Computed values

Q: What does HISS give for an O vacancy near the interface of amorphous Al2O3 on β-Ga2O3(-201) (3.4 Å into the amorphous Al2O3 from interface 2, at a site bonded to 3 Al) (remark: one site in one model; a metastable level in HSE06; the same calculation in HSE06 missed its lab check)?
A: The (+1/0) trap energy level above the β-Ga₂O₃ valence band (E_T − E_V) is 4.67 eV.